DFT results

- La₂O₃ glass, substitutional Si impurity at the La site (Si_La), mean over sites: hybrid DFT (HSE06) (remark: this method missed its lab check; a learned potential made the glass) vertical defect level above Ev, charge state -1 to 0 1.75 eV, E_CBM − ε_vert(-1→0) 3.07 eV